DFT results

When ScFeF₅ (space group P2₁/c) is calculated with r2SCAN+U, the hole mass parallel to the c-axis is 22 m_0. When ordered Hf₀.₅Zr₀.₅Ge (space group Pmc2₁) is calculated with DFT (r2SCAN) (remark: metallic, and in good metals electrons carry most of the heat), the bulk/shear modulus ratio is 1.82, the speed of longitudinal sound waves is 5.00 km/s, the shear sound velocity is 2.82 km/s, the vm is 3.13 km/s, the Debye temperature θD is 353 K and the κL,min is 0.85 W m-1 K-1.